Computed values

[r2SCAN+rVV10] P4Se4 in P2_1/c, #14, (010)-oriented surface: γ_surf = 0.18 J/m2
[r2SCAN meta-GGA] AgAlTeS in I212121, (101) surface: γ_surf = 0.30 J/m2
[r2SCAN+rVV10] C2SO4F4 in P2_1/c, #14, (010)-oriented surface: γ_surf = 0.12 J/m2
[r2SCAN meta-GGA] copper germanium telluride in Cc, #9, (110)-oriented surface: γ_surf = 0.39 J/m2
[r2SCAN+rVV10] Cs6MgO4 in P63mc, (21-30) surface (remark: perhaps lowered by a distortion): γ_surf = 0.19 J/m2
[r2SCAN meta-GGA] Sc6Pd7Al16 in Fm-3m, (311) surface: γ_surf = 1.56 J/m2
[r2SCAN meta-GGA] BiPd in P6_3/mmc, #194, (21-30)-oriented surface: γ_surf = 0.76 J/m2
[DFT (PBEsol)] NiV23Sc4Ge24 in C2, #5, (11-1)-oriented surface, treated as non-magnetic: γ_surf = 2.05 J/m2
[r2SCAN meta-GGA] Cu8Ni in I4/mmm, #139, (411)-oriented surface, treated as non-magnetic: γ_surf = 1.83 J/m2
[r2SCAN meta-GGA] GaFe in P6/mmm, #191, (10-11)-oriented surface: γ_surf = 1.89 J/m2
[r2SCAN+rVV10] Ge2P2Se5 in P-3m1, #164, (11-23)-oriented surface (remark: perhaps lowered by a distortion): γ_surf = 0.27 J/m2
[r2SCAN meta-GGA] ZnBe3Se4 in I-42m, (102) surface: γ_surf = 0.50 J/m2
[r2SCAN meta-GGA] LaNd2Co in Pnma, (031) surface: γ_surf = 0.82 J/m2
[r2SCAN+rVV10] RuSc5 in C2/m, #12, (101)-oriented surface: γ_surf = 1.33 J/m2
[r2SCAN+rVV10] CuZr2Si2 in C2/m, #12, (31-1)-oriented surface: γ_surf = 2.17 J/m2
[r2SCAN meta-GGA] GaNi6La12 in Im-3, #204, (100)-oriented surface, treated as non-magnetic: γ_surf = 0.85 J/m2
[r2SCAN meta-GGA] Ir2CaB2 in Fddd, #70, (011)-oriented surface: γ_surf = 1.94 J/m2
[r2SCAN meta-GGA] CuNb5 in Cmmm, #65, (113)-oriented surface: γ_surf = 2.14 J/m2
[DFT (PBEsol)] Tl3Sr5 in I4/mcm, #140, (112)-oriented surface: γ_surf = 0.49 J/m2
[r2SCAN meta-GGA] RhNb in P2/m, #10, (11-1)-oriented surface: γ_surf = 2.40 J/m2
[r2SCAN meta-GGA] C16 NiZr2, (321)-oriented surface, treated as non-magnetic: γ_surf = 1.99 J/m2
[r2SCAN meta-GGA] NbTaAg2O6 in P4/mmm, #123, (101)-oriented surface: γ_surf = 1.04 J/m2
[r2SCAN meta-GGA] Cd11Hg12BaO24 in C2/m, #12, (10-2)-oriented surface (remark: perhaps lowered by a distortion): γ_surf = 0.42 J/m2
[r2SCAN meta-GGA] Ru16MnCa7O48 in P-31m, #162, (0001)-oriented surface: γ_surf = 0.82 J/m2
[r2SCAN meta-GGA] Sn2PtHf6 in P-62m, #189, (20-21)-oriented surface: γ_surf = 1.86 J/m2
[r2SCAN meta-GGA] Ba8LaRh7F40 in P-1, (010) surface (remark: perhaps lowered by a distortion): γ_surf = 0.45 J/m2
[r2SCAN meta-GGA] SnHgCuAgTe4 in I-4, #82, (312)-oriented surface: γ_surf = 0.34 J/m2
[r2SCAN meta-GGA] ZnHf3N in Cmcm, #63, (130)-oriented surface: γ_surf = 1.97 J/m2
[r2SCAN+rVV10] InScS3 in I4_1/amd, #141, (112)-oriented surface: γ_surf = 0.62 J/m2
[r2SCAN meta-GGA] L21 InTiPd2, (331)-oriented surface: γ_surf = 1.53 J/m2
[r2SCAN+rVV10] In2Ag2TeSe3 in C2, #5, (20-1)-oriented surface: γ_surf = 0.43 J/m2
[r2SCAN+rVV10] hcp hafnium in P6_3/mmc, #194, (11-23)-oriented surface: γ_surf = 2.43 J/m2